PBE0-D3(BJ)/SMD//B3LYP-D4 run on the aqueous cleavage of the Si-Si bond of Si(OH)3-SiH3 (a cluster model of silicon) by F⁻ with NH4⁺, 3 further explicit waters, etchant at 1 mol/L, its parts already together, associative path (remark: this method missed its lab check) finished: Gibbs energy of the product complex relative to the separated reactants (25 °C) = -76.4 kJ/mol
ωB97M-V/SMD//B3LYP-D4 run on Si-O bond-breaking step in the hydrolysis of Al silicate by liquid water (cluster model Si(OH)3-OAl(OH)2(H2O)), model with 3 extra explicit waters, reacting associatively in pure water (remark: this method missed its lab check; includes the metal's uptake of water; the metal may hold too few waters; forms with a further bridge, which can be much lower, were left out) finished: Gibbs energy of the product complex relative to the separated reactants (25 °C) = 11.7 kJ/mol
DLPNO-CCSD(T)/CBS//B3LYP-D4 plus ωB97M-V/SMD solvation run on reaction of the F⁻ anion with Ge(SiH3)(OH)2–SiH3 (model compound for SiGe) that cleaves the Ge–Si linkage in water, 2 extra explicit H2O, [etchant] = 1 M, associative pathway (remark: this method missed its lab check) finished: Gibbs energy of the product complex relative to the separated reactants (25 °C) = -3.7 kJ/mol
DLPNO-CCSD(T)/CBS//B3LYP-D4 plus ωB97M-V/SMD solvation run on splitting of Si(OSiH3)(OH)2-OSiH3 (SiO2 model cluster) at the Si–O bond by H2O2 (its O–O bond remaining unbroken) under aqueous conditions, 3 extra explicit H2O, [etchant] = 1 M, associative pathway (remark: this method missed its lab check) finished: Gibbs energy of the product complex relative to the separated reactants (25 °C) = 58.2 kJ/mol